DFT results

According to r2SCAN, an O atom (bonded to 3 Ga; 3.15 Å from the defect) at interstitial H (charge -1; as a hydroxyl; nearest metals Ga at 2.4 Å, Ga at 2.4 Å, Ga at 2.9 Å, Ga at 3.3 Å and Ga at 3.4 Å) in amorphous form of Ga2O3 (remark: such values missed their lab check; a learned potential made the glass; metals trap two of the electrons; includes a lasting rearrangement of the glass) has a ¹⁷O C_Q of 5.71 MHz and an EFG tensor asymmetry of 0.50.

According to r2SCAN, an O atom (bonded to 1 In and 3 Ga; 2.41 Å from the defect) at interstitial H (charge -1; as H on metal; nearest metals Ga at 1.7 Å, In at 1.9 Å, Ga at 3.1 Å, Ga at 3.2 Å and In at 3.2 Å) in amorphous In-Ga-O with In:Ga = 1:2 (remark: such values missed their lab check; a learned potential made the glass; usually not the lowest form at this charge; includes a lasting rearrangement of the glass; the sign means little, as η is near 1) has a ¹⁷O C_Q of 3.26 MHz and an EFG tensor asymmetry of 0.96.

At the rev-vdW-DF2 level, an ordered monolayer of the carboxylic acid C13H23F3O2 (R-COOH → RCOO* + H*, R = 12,12,12-trifluorododecyl, H* on a surface anion) on bare wurtzite ZnO(10-10) (2.39 molecules per nm², 2 per cell) (remark: this kind of calculation missed its lab check; such tilts were far too large) shows a mean chain tilt from the substrate normal of 63.5 deg.

According to r2SCAN on HSE06 geometries, a defect pair of a Cu interstitial defect and a S substitutional on O in quartz (SiO2) (P3221, no. 154) (charge 0, spin 1/2, about C1 symmetry, nucleus: S with 2 Si at 2.04 to 2.42 Å and 1 Cu at 2.22 Å, part of the defect, 2.22 Å from the atom with the most spin) (remark: this charge is never the stable one; the isotropic part lacks core polarization) has a ³³S hfcc a_iso of 81.2 MHz and a b(³³S) [A∥ = a + 2b] of 23.4 MHz.

At the PBEsol ΔSCF on r2SCAN geometries level, Hf on La's site next to Sr on La's site in hexagonal La2O3 (P-3m1) (charge 0, on the O site with 4 La at 2.37 to 2.45 Å, atom: O with 1 Hf at 2.14 Å, 3 La at 2.58 to 2.81 Å and 1 Sr at 2.91 Å, 2.1 Å from the defect) (remark: such values missed their lab check) shows an O 1s XPS chemical shift vs. the equivalent site in the defect-free crystal of 0.38 eV and a ΔE_B(O 1s) relative to the perfect-crystal O site average of 0.12 eV.

According to r2SCAN, a defect pair of a F interstitial defect and a Sb substitutional on Si in zinc-blende Si0.5Ge0.5 (an ordered alloy, charge 0, Cs symmetry, local vibrational mode: the highest of 5 found about its light atoms, mostly of atoms other than the defect's F) (remark: the defect has a further local mode, which wasn't calculated) has a Δω_harm (²⁸Si→³⁰Si, one Si at 1.84 Å from defect F) of -5.4 cm⁻¹.

At the r2SCAN with a full core hole level, an O atom (neighbours Zn at 2.03 Å (which has 4 O), Zn at 2.03 Å (4 O), In at 2.16 Å (6 O), In at 2.16 Å (5 O)) in amorphous indium gallium zinc oxide with an atomic ratio of In:Ga:Zn = 1:3:6 (defect-free, quenched sample 6, 1 eV broadening, energy scale calibrated to ZnO's measured peak) (remark: such values missed their lab check; a learned potential made the glass) shows a X-ray absorption onset E_onset at the O K edge (0.25 Mb criterion) of 531.92 eV, a centroid energy of the O K-edge absorption spectrum between 528 and 548 eV of 538.12 eV, an energy position of peak 1 of 3 in the O K-edge X-ray absorption near-edge structure of 533.4 eV, an O K-edge XAS peak position (peak 2 of 3) of 537.5 eV and a photon energy at the 3rd of 3 O K-edge absorption maxima of 544.6 eV.

At the RPBE//r2SCAN+rVV10 level, the reaction HBr(g) → Br(surface) + 1/2 H2(g) on clean Ru(10-10) surface after uptake of 8.7 Br atoms/nm² (0.92 nm² cell) (remark: r2SCAN+rVV10 missed its lab check; r2SCAN+rVV10's magnetism here may be an artefact) shows a mean energy change of the reaction on going from zero to this coverage of -1.04 eV.

According to r2SCAN ΔSCF on r2SCAN+rVV10 geometries, a surface Ti atom (bonded to 4 O and 2 F, and to O of the adsorbate; 1.5 Å below the adsorbate-free surface's top heavy atom) beside intact adsorbed MeOH on fluorinated rutile TiO2(110) with terminal and bridging F coverages of 5.2 and 5.2 nm⁻² (coverage 0.87 per nm²) (remark: its lab check passed, but had no case like this; one of several forms of this termination; the surface is metastable, as it has a lower form; less sure for a transition metal in a compound) has a Ti 2p3/2 core-level shift excluding final-state screening, relative to the same line of the substrate of 0.76 eV.

At the r2SCAN+rVV10 on rescaled PBEsol geometries level, the (7 0 1) face of Ni (Fm-3m, no. 225) (unreconstructed, vicinal to (100)) (remark: not checked against measurements) shows an E_surf of 2.96 J/m². In the lab, Ni (Fm-3m) shows a mean surface energy of 1.9 J/m² (solid-vapour, near melting point).

At the PW6B95-D3(BJ)//ωB97X-D3(BJ) level, the reactant complex of the gas-phase oxidative addition RhCp + SiHCl3 → RhH(SiCl3)Cp (triplet) (remark: not checked against measurements) shows a ΔH(298 K) relative to separated reactants of -70.1 kJ mol⁻¹.

According to LAK on r2SCAN geometries, an O atom (bonded to 3 Zn; 3.47 Å from the defect) at interstitial H (charge +1; as a hydroxyl; nearest metals Zn at 2.4 Å, Zn at 2.5 Å, Zn at 2.6 Å, Zn at 2.8 Å and Zn at 2.8 Å) in amorphous Ga-Zn-O with Ga:Zn = 1:5 (remark: such values missed their lab check; a learned potential made the glass) has a ¹⁷O C_Q of 4.79 MHz.

At the TASK on r2SCAN geometries level, Zn2SnO4 (P4122) with Hf on 6.25% of the Zn sites (1.5×10²¹ cm⁻³) (periodic array of neutral dopants, site beside 6 O, at the undoped r2SCAN lattice, site symmetry 2, no spin-orbit coupling) (remark: the same calculation in HSE06 missed its lab check; another form is close in energy, and other methods may prefer it) shows a calculated band gap change of the undoped host at the same electron concentration in a jellium background of -0.104 eV, a shift of the absorption edge to higher energy in the dopant-free host with the same number of extra electrons in jellium of 1.736 eV, an optical mass of the pristine host at the same free-electron density with compensating jellium of 0.607 m_0 and an unscreened plasma frequency of the undoped host with the same number of electrons in a jellium background of 2.65 eV.

According to LAK with a full core hole on r2SCAN geometries, an O atom (neighbours Ga at 1.89 Å (which has 4 O), In at 2.06 Å (5 O), In at 2.16 Å (6 O)) in amorphous In-Ga-Zn oxide (In:Ga:Zn = 3:2:1) (defect-free, quenched sample 8, 1 eV broadening, energy scale calibrated to ZnO's measured peak) (remark: such values missed their lab check; a learned potential made the glass) has a X-ray absorption onset E_onset at the O K edge (0.25 Mb criterion) of 531.75 eV, a centroid energy of the O K-edge absorption spectrum between 528 and 548 eV of 538.28 eV, an energy position of peak 1 of 2 in the O K-edge X-ray absorption near-edge structure of 534.4 eV and an O K-edge XAS peak position (peak 2 of 2) of 537.6 eV.

At the r2SCAN+rVV10 level, a 6-atom Au cluster on bare CoSi2(111), ending in a Si-Co-Si trilayer (lowest flat-lying form) shows a d_min(Au-Au) in the cluster of 2.78 angstrom, a nearest-neighbor distance to a surface Si atom of 2.51 angstrom, a net Bader charge of the cluster of -1.89 e, a net spin magnetisation of the cluster by Hirshfeld partitioning of 0.0 μB and a metal–support adhesion energy of the whole cluster, with the free cluster held in its adsorbed shape (positive if bound) of 10.98 eV.

At the PBEsol level, the band of the symmetric C-H stretch of CH3 bonded to O (2 modes per cell) at the reacting site after the step N-H* + SiPh(OMe)3 → N-SiPh(OMe)2* + MeOH on (0001)-oriented β-Si3N4 with 6.0 NH2 and 6.0 NH surface species per nm² (1.5 nm² cell) (remark: not checked against measurements; the product may have lower forms; rough, from few k-points) shows an IR intensity per cell summed over both in-plane directions of 120 km/mol.